Computed values

HSE gives polar orthorhombic (Pca21) ZrO2 with Ca on 6.25% of the cation sites and W on 6.25% of the cation sites (at zero stress, single quasirandom Zr28Ca2W2O64 supercell without domain walls, tensor axes: 1 long axis, 3 along P (P = 0 in fluorite)) (remark: not checked against measurements) an elastic constant C11 of 277 GPa, an elastic constant C22 of 365 GPa, an elastic constant C33 of 365 GPa, an elastic constant C23 of 116 GPa, an elastic constant C13 of 75 GPa and an elastic constant C12 of 100 GPa.
r²SCAN gives polar orthorhombic (Pca21) ZrO2 with Ba on 3.12% of the cation sites and compensating vacancies on 1.56% of the O sites (stress-free, one quasi-random Zr31BaO63 cell, single domain, axis 1 the long one and 3 along the polarization as counted from fluorite) (remark: not checked against measurements) an elastic constant C11 of 333 GPa, an elastic constant C22 of 349 GPa, an elastic constant C33 of 356 GPa, an elastic constant C23 of 116 GPa, an elastic constant C13 of 97 GPa and an elastic constant C12 of 123 GPa.
r²SCAN predicts that (Mg, Si)-codoped w-AlN with Mg on 25% and Si on 25% of cation sites (cell and ions relaxed to zero stress, one Al24Mg12Si12N48 SQS cell, single ferroelectric domain) (remark: not checked against measurements) has an elastic constant C11 of 357 GPa, an elastic constant C12 of 128 GPa, an elastic constant C13 of 103 GPa, an elastic constant C33 of 335 GPa and an elastic constant C44 of 111 GPa.
LDA predicts that ZrO2:Ga (Pca2₁, 6.25% cation-site substitution, 1.56% of O sites vacant for charge balance) (film orientation (001), biaxial strain +1%, alloy model: one Zr30Ga2O63 SQS, domain state: single, tensor axes: 1 = long axis, 3 = P direction from the fluorite reference) (remark: not checked against measurements) has an elastic constant C11 of 311 GPa, an elastic constant C22 of 374 GPa, an elastic constant C33 of 372 GPa, an elastic constant C23 of 128 GPa, an elastic constant C13 of 108 GPa and an elastic constant C12 of 119 GPa.
r²SCAN predicts that chromium-doped wurtzite AlN (16.7% of cation sites) (cell and ions relaxed to zero stress, one Al40Cr8N48 SQS cell, single ferroelectric domain) (remark: not checked against measurements; the gap is narrow, which makes responses unsure) has an elastic constant C11 of 323 GPa, an elastic constant C12 of 189 GPa, an elastic constant C13 of 132 GPa, an elastic constant C33 of 288 GPa and an elastic constant C44 of 108 GPa.
r²SCAN predicts that scandium-doped wurtzite AlN (45.8% of cation sites) (cell and ions relaxed to zero stress, one Al26Sc22N48 SQS cell, single ferroelectric domain) has an elastic constant C11 of 292 GPa, an elastic constant C12 of 152 GPa, an elastic constant C13 of 137 GPa, an elastic constant C33 of 148 GPa and an elastic constant C44 of 105 GPa.
LDA predicts that (Mg, Ti)-codoped w-AlN with Mg on 16.7% and Ti on 16.7% of cation sites (cell and ions relaxed to zero stress, one Al32Mg8Ti8N48 SQS cell, single ferroelectric domain) (remark: not checked against measurements) has an elastic constant C11 of 325 GPa, an elastic constant C12 of 145 GPa, an elastic constant C13 of 127 GPa, an elastic constant C33 of 241 GPa and an elastic constant C44 of 97 GPa.
HSE gives w-ZnO with 4.17% Ge and 4.17% compensating vacancies on the cation sublattice (cell and ions relaxed to zero stress, one Zn44Ge2O48 SQS cell, single ferroelectric domain) (remark: not checked against measurements) an elastic constant C11 of 186 GPa, an elastic constant C12 of 102 GPa, an elastic constant C13 of 88 GPa, an elastic constant C33 of 192 GPa and an elastic constant C44 of 40 GPa.
LDA predicts that (Zn, Ta)-codoped w-GaN with Zn on 8.33% and Ta on 4.17% of cation sites (cell and ions relaxed to zero stress, one Ga42Zn4Ta2N48 SQS cell, single ferroelectric domain) (remark: not checked against measurements) has an elastic constant C11 of 343 GPa, an elastic constant C12 of 137 GPa, an elastic constant C13 of 107 GPa, an elastic constant C33 of 374 GPa and an elastic constant C44 of 88 GPa.
GGA-PBEsol predicts that La,Ti-codoped polar orthorhombic (Pca2_1) ZrO2 with La on 6.25% and Ti on 3.12% of the cation sites and compensating vacancies on 1.56% of the O sites (at zero stress, single quasirandom Zr29La2TiO63 supercell without domain walls, tensor axes: 1 long axis, 3 along P (P = 0 in fluorite)) (remark: not checked against measurements) has an elastic constant C11 of 310 GPa, an elastic constant C22 of 344 GPa, an elastic constant C33 of 337 GPa, an elastic constant C23 of 116 GPa, an elastic constant C13 of 100 GPa and an elastic constant C12 of 124 GPa.
GGA-PBEsol gives polar orthorhombic (Pca21) HfO2 with N on 1.56% of the anion sites and F on 1.56% of the anion sites (fully relaxed (zero stress), Hf32O62NF supercell, single ferroelectric domain, Voigt axes 1 ∥ long lattice vector and 3 ∥ P counted from fluorite) (remark: not checked against measurements) an elastic constant C11 of 394 GPa, an elastic constant C22 of 398 GPa, an elastic constant C33 of 394 GPa, an elastic constant C23 of 133 GPa, an elastic constant C13 of 119 GPa and an elastic constant C12 of 153 GPa.
LDA predicts that HfO2, polar orthorhombic phase (Pca21) (monodomain (111) film at a biaxial strain of 0%, Voigt axes set with 1 on the long axis and 3 on the polarization vector counted from the fluorite structure) (remark: not checked against measurements) has an elastic constant C11 of 434 GPa, an elastic constant C22 of 420 GPa, an elastic constant C33 of 404 GPa, an elastic constant C23 of 141 GPa, an elastic constant C13 of 136 GPa and an elastic constant C12 of 174 GPa.
r2SCAN+rVV10 gives Hf0.5Zr0.5O2:Y (Pca2₁, 12.5% cation-site substitution, 3.12% of O sites vacant for charge balance) (film orientation (111), biaxial strain -2%, alloy model: one Hf14Zr14Y4O62 SQS, domain state: single, tensor axes: 1 = long axis, 3 = P direction from the fluorite reference) (remark: not checked against measurements) an elastic constant C11 of 380 GPa, an elastic constant C22 of 402 GPa, an elastic constant C33 of 403 GPa, an elastic constant C23 of 145 GPa, an elastic constant C13 of 140 GPa and an elastic constant C12 of 165 GPa.
r²SCAN gives wurtzite GaN with P on 4.17% of the anion sites (stress-free, Ga48P2N46 cell, single domain) (remark: not checked against measurements) an elastic constant C11 of 346 GPa, an elastic constant C12 of 126 GPa, an elastic constant C13 of 90 GPa, an elastic constant C33 of 384 GPa and an elastic constant C44 of 94 GPa.
LDA gives yttrium-doped wurtzite Al0.67Sc0.33N (16.7% of cation sites) ((0001)-oriented film at +2% biaxial strain, single Al24Sc16Y8N48 special quasirandom structure, monodomain) (remark: not checked against measurements) an elastic constant C11 of 250 GPa, an elastic constant C12 of 155 GPa, an elastic constant C13 of 132 GPa, an elastic constant C33 of 132 GPa and an elastic constant C44 of 115 GPa.
LDA gives wurtzite AlN with Lu on 33.3% of the cation sites (stress-free, one quasi-random Al32Lu16N48 cell, single domain) (remark: not checked against measurements) an elastic constant C11 of 283 GPa, an elastic constant C12 of 145 GPa, an elastic constant C13 of 134 GPa, an elastic constant C33 of 217 GPa and an elastic constant C44 of 87 GPa.
r²SCAN gives (Mg, Hf)-codoped w-GaN with Mg on 16.7% and Hf on 16.7% of cation sites ((0001)-oriented film at -2% biaxial strain, single Ga32Mg8Hf8N48 special quasirandom structure, monodomain) (remark: not checked against measurements) an elastic constant C11 of 308 GPa, an elastic constant C12 of 147 GPa, an elastic constant C13 of 115 GPa, an elastic constant C33 of 301 GPa and an elastic constant C44 of 71 GPa.
r2SCAN+rVV10 predicts that ZrO2:Al (Pca2₁, 6.25% cation-site substitution, 1.56% of O sites vacant for charge balance) (film orientation (001), biaxial strain -2%, alloy model: one Zr30Al2O63 SQS, domain state: single, tensor axes: 1 = long axis, 3 = P direction from the fluorite reference) (remark: not checked against measurements) has an elastic constant C11 of 394 GPa, an elastic constant C22 of 399 GPa, an elastic constant C33 of 422 GPa, an elastic constant C23 of 150 GPa, an elastic constant C13 of 122 GPa and an elastic constant C12 of 179 GPa.
LDA predicts that polar orthorhombic (Pca21) HfO2 with Ba on 6.25% of the cation sites and Mo on 6.25% of the cation sites (stress-free, one quasi-random Hf28Ba2Mo2O64 cell, single domain, axis 1 the long one and 3 along the polarization as counted from fluorite) (remark: not checked against measurements) has an elastic constant C11 of 333 GPa, an elastic constant C22 of 365 GPa, an elastic constant C33 of 347 GPa, an elastic constant C23 of 140 GPa, an elastic constant C13 of 113 GPa and an elastic constant C12 of 144 GPa.
LDA gives wurtzite AlN with La on 33.3% of the cation sites ((0001) film at 0% biaxial strain, one quasi-random Al32La16N48 cell, single domain) (remark: not checked against measurements) an elastic constant C11 of 197 GPa, an elastic constant C12 of 113 GPa, an elastic constant C13 of 106 GPa, an elastic constant C33 of 238 GPa and an elastic constant C44 of 40 GPa.
LDA gives polar o-Hf0.5Zr0.5O2 with 6.25% of the cations replaced by Ge (film orientation (001), biaxial strain -1%, alloy model: one Hf15Zr15Ge2O64 SQS, domain state: single, tensor axes: 1 = long axis, 3 = P direction from the fluorite reference) (remark: not checked against measurements) an elastic constant C11 of 403 GPa, an elastic constant C22 of 401 GPa, an elastic constant C33 of 408 GPa, an elastic constant C23 of 146 GPa, an elastic constant C13 of 130 GPa and an elastic constant C12 of 172 GPa.
LDA gives lutetium-doped wurtzite AlN (33.3% of cation sites) ((0001)-oriented film at +1% biaxial strain, single Al32Lu16N48 special quasirandom structure, monodomain) (remark: not checked against measurements) an elastic constant C11 of 276 GPa, an elastic constant C12 of 139 GPa, an elastic constant C13 of 131 GPa, an elastic constant C33 of 199 GPa and an elastic constant C44 of 95 GPa.
GGA-PBEsol gives yttrium-doped wurtzite Al0.75Sc0.25N (8.33% of cation sites) ((0001)-oriented film at -2% biaxial strain, single Al32Sc12Y4N48 special quasirandom structure, monodomain) (remark: not checked against measurements) an elastic constant C11 of 291 GPa, an elastic constant C12 of 160 GPa, an elastic constant C13 of 129 GPa, an elastic constant C33 of 240 GPa and an elastic constant C44 of 75 GPa.
HSE predicts that polar orthorhombic (Pca21) Hf0.5Zr0.5O2 with Y on 12.5% of the cation sites, Ti on 6.25% of the cation sites and compensating vacancies on 3.12% of the O sites (stress-free, one quasi-random Hf13Zr13Y4Ti2O62 cell, single domain, axis 1 the long one and 3 along the polarization as counted from fluorite) (remark: not checked against measurements; the polar phase is strongly distorted) has an elastic constant C11 of 346 GPa, an elastic constant C22 of 395 GPa, an elastic constant C33 of 398 GPa, an elastic constant C23 of 128 GPa, an elastic constant C13 of 103 GPa and an elastic constant C12 of 134 GPa.